Calculated properties

formula; functional; remark; segregation energy relative to the most stable site in bulk Cu (negative = favourable) [eV]
Hf diffusion along the Σ3 (111)[1-10] symmetric tilt grain boundary in fcc Cu; RPBE; the same calculation in r2SCAN missed its lab check; 0.04